Computed values

O at the Σ7(321)[$\bar{1}$11] symmetric tilt GB in bcc W, interstitial, 5.32 solute atoms per nm² by DFT-r2SCAN (remark: the solute changed the boundary's structure) -> shortest O-W distance 2.08 Å, Bader charge of the O solute -1.24 e, expansion normal to the boundary, relative to the clean one 0.30 Å